First-principles data

SnBaK₂Te₄ (space group I4̄2m, tetragonal)
functional: HSE
calculated band-gap energy: 1.72 eV